Formula; Symmetry; System; Functional; Cell volume per atom [Å3/atom]
monoclinic PbSi2S; Cm; 4.5 GPa; DFT (LDA); 19.4